| crystal | symmetry | system | theory | remark | result |
|---|---|---|---|---|---|
| Mo2Se3Te | No. 164 | substitutional Br impurity at the Te site, substituted fraction x = 1/6 | LDA | doubtful | total spin moment per cell 0.238 Bohr magnetons; maximum spin magnetic moment on a single atom 0.060 Bohr magnetons |
| Zr3TiO8 | No. 121 | neutral interstitial Li atom, simulation box of 24 atoms | PBEsol | doubtful: the moment doesn't fit the electron count, so bands are partly filled on this k-mesh | total spin moment per cell 0.559 Bohr magnetons; maximum spin magnetic moment on a single atom 0.259 Bohr magnetons |
| Sc2InAl2N5 | No. 12 | substitutional Si impurity at the N site (next to 1 Al, 2 In and 3 Sc), substituted fraction x = 1/15 | PBEsol | doubtful: the moment doesn't fit the electron count, so bands are partly filled on this k-mesh | total spin moment per cell 0.552 Bohr magnetons; maximum spin magnetic moment on a single atom 0.099 Bohr magnetons |
| CdZn2O3 | No. 156 | neutral vacant Cd site (site 2 of 2), simulation box of 36 atoms | revPBE | doubtful: the moment doesn't fit the electron count, so bands are partly filled on this k-mesh | total spin moment per cell 1.777 Bohr magnetons; maximum spin magnetic moment on a single atom 0.420 Bohr magnetons |
| InSb | - | substitutional Hf impurity at the In site, substituted fraction x = 1/16 | PBE | - | total spin moment per cell 0.925 Bohr magnetons; maximum spin magnetic moment on a single atom 0.677 Bohr magnetons |
| GeSiS4 | No. 82 | substitutional B impurity at the Ge site, substituted fraction x = 1/5 | PBE+D3 | doubtful | total spin moment per cell 1 Bohr magnetons |
| Mg2Cd3Hg3Se8 | No. 16 | neutral vacant Hg site (site 1 of 2), simulation box of 32 atoms | r²SCAN | doubtful: the moment doesn't fit the electron count, so bands are partly filled on this k-mesh | total spin moment per cell 1.104 Bohr magnetons; maximum spin magnetic moment on a single atom 0.144 Bohr magnetons |
| Ba2HfZrO6 | No. 123 | substitutional Nb impurity at the Hf site, substituted fraction x = 1/4 | PBEsol | doubtful | total spin moment per cell 0.259 Bohr magnetons; maximum spin magnetic moment on a single atom 0.066 Bohr magnetons |
| 2H-WSe2 | - | substitutional In impurity at the W site, substituted fraction x = 1/8 | PBEsol+U | doubtful | total spin moment per cell 0.158 Bohr magnetons; maximum spin magnetic moment on a single atom 0.013 Bohr magnetons |
| Ga8Se5S3 | No. 156 | substitutional Fe impurity at the Ga site (site 7 of 8), substituted fraction x = 1/24 | LDA | doubtful: the moment doesn't fit the electron count, so bands are partly filled on this k-mesh | total spin moment per cell 4.077 Bohr magnetons; maximum spin magnetic moment on a single atom 3.247 Bohr magnetons |
| Y2Mn2O7 | Fd-3m | neutral O vacancy (next to 4 Y), 44-atom cell | PBEsol | doubtful: the moment doesn't fit the electron count, so bands are partly filled on this k-mesh | total spin moment per cell 25.78 Bohr magnetons; maximum spin magnetic moment on a single atom 2.581 Bohr magnetons |
| TiO2 | No. 227 | substitutional F impurity at the O site, 6.25% F substitution | PBE+U | doubtful | total spin moment per cell 0.001 Bohr magnetons; maximum spin magnetic moment on a single atom 0.000 Bohr magnetons |
| ScAlN2 | P3m1 | C substituting for N (next to 1 Al and 3 Sc), 1 in 18 | PBEsol | - | total spin moment per cell 1 Bohr magnetons; maximum spin magnetic moment on a single atom 0.364 Bohr magnetons |
| In8PSb7 | No. 1 | neutral vacant Sb site (site 5 of 7), simulation box of 32 atoms | PBEsol | doubtful | total spin moment per cell 0.328 Bohr magnetons; maximum spin magnetic moment on a single atom 0.038 Bohr magnetons |
| W2MoS3Se3 | - | substitutional P impurity at the Se site (site 3 of 3) in a sheet, 16.7% P substitution | PBE | doubtful: the moment doesn't fit the electron count, so bands are partly filled on this k-mesh | total spin moment per cell 0.524 Bohr magnetons; maximum spin magnetic moment on a single atom 0.082 Bohr magnetons |
| ZrSnS4 | No. 164 | substitutional vanadium impurity at the Zr site, substituted fraction x = 1/4 | r²SCAN | - | total spin moment per cell 1 Bohr magnetons; maximum spin magnetic moment on a single atom 1.118 Bohr magnetons |
| La2CrAlO6 | No. 148 | neutral La-on-Al antisite defect, simulation box of 40 atoms | WC | - | total spin moment per cell 12 Bohr magnetons; maximum spin magnetic moment on a single atom 2.642 Bohr magnetons |
| Zn2SSe | No. 156 | substitutional P impurity at the Se site (site 3 of 3), 16.7% P substitution | AM05 | doubtful | total spin moment per cell 0.105 Bohr magnetons; maximum spin magnetic moment on a single atom 0.053 Bohr magnetons |
| Ba3ZrSn2O9 | No. 164 | neutral vacant Sn site, simulation box of 45 atoms | PBEsol | - | total spin moment per cell 4 Bohr magnetons; maximum spin magnetic moment on a single atom 0.383 Bohr magnetons |
| In2CS | No. 156 | substitutional Sn impurity at the In site (4-fold site), ε_biaxial = +1%, strain plane (0001) in the ordered-cell basis, Sn doping level 25% | PBEsol | doubtful | total spin moment per cell 0.282 Bohr magnetons; maximum spin magnetic moment on a single atom 0.068 Bohr magnetons |
| YIn2AlO6 | No. 146 | substitutional Ce impurity at the Y site, 25% Ce substitution | optB86b-vdW+U | - | total spin moment per cell 1 Bohr magnetons; maximum spin magnetic moment on a single atom 0.984 Bohr magnetons |
| HgCr2S4 | No. 141 | substitutional Cu impurity at the Hg site, substituted fraction x = 1/4 | BLYP | - | total spin moment per cell 22.97 Bohr magnetons; maximum spin magnetic moment on a single atom 2.766 Bohr magnetons |
| CaMnF4 | No. 140 | substitutional Ba impurity at the Ca site, substituted fraction x = 1/4 | PBE | - | total spin moment per cell 20 Bohr magnetons; maximum spin magnetic moment on a single atom 4.109 Bohr magnetons |
| TiSTe | - | neutral vacant Te site in a sheet, +3% in-plane biaxial strain, 36-atom supercell | HSE03 | - | total spin moment per cell 2.004 Bohr magnetons; maximum spin magnetic moment on a single atom 0.275 Bohr magnetons |
| ScInAl2O6 | No. 146 | neutral vacant In site, simulation box of 40 atoms | PBE | - | total spin moment per cell 2.999 Bohr magnetons; maximum spin magnetic moment on a single atom 0.412 Bohr magnetons |
| alpha-Al2O3 | - | substitutional vanadium impurity at the Al site, substituted fraction x = 1/16 | mBJ | - | total spin moment per cell 2 Bohr magnetons; maximum spin magnetic moment on a single atom 1.775 Bohr magnetons |
| InGaTe2 | No. 187 | substitutional Cl impurity at the Te site (next to 3 Ga), substituted fraction x = 1/16 | vdW-DF-cx | doubtful | total spin moment per cell 0.104 Bohr magnetons; maximum spin magnetic moment on a single atom 0.015 Bohr magnetons |
| Mo4SSe7 | Pm | Sb substituting for Se (site 5 of 7), 1 in 14 | PBE+D2 | doubtful: the moment doesn't fit the electron count, so bands are partly filled on this k-mesh | total spin moment per cell 0.873 Bohr magnetons; maximum spin magnetic moment on a single atom 0.088 Bohr magnetons |
| SnAsSe3 | - | substitutional Ga impurity at the Sn site in a sheet, substituted fraction x = 1/6 | PBEsol | doubtful | total spin moment per cell 0.496 Bohr magnetons; maximum spin magnetic moment on a single atom 0.042 Bohr magnetons |
| Al4P3As | No. 115 | neutral P-on-Al antisite defect (next to 4 P), biaxially strained by +1.5% in the (001) plane, cell of 32 atoms | r²SCAN | doubtful | total spin moment per cell 0.222 Bohr magnetons; maximum spin magnetic moment on a single atom 0.027 Bohr magnetons |
| perovskite KNiF3 | - | substitutional Ba impurity at the K site, 25% Ba substitution | PBEsol | doubtful: the cells may be in different spin or electronic states, so their differences needn't come from the stated change | total spin moment per cell 7 Bohr magnetons |
| Li3CaMnN3 | R-3 | Sb substituting for Ca, 1 in 4 | PBEsol | - | total spin moment per cell 1 Bohr magnetons; maximum spin magnetic moment on a single atom 2.201 Bohr magnetons |